DFT results

According to DFT-PBEsol, BaSrTi2O6 in P4/mmm (+1.5% uniaxial strain along [001]) has a mean transverse strain of -0.353 %. According to DFT-PBE, Mg₆ZnO₇ in R3̄m, No. 166 (+0.8% uniaxial strain along [0001]) has a mean transverse strain of -0.130 %.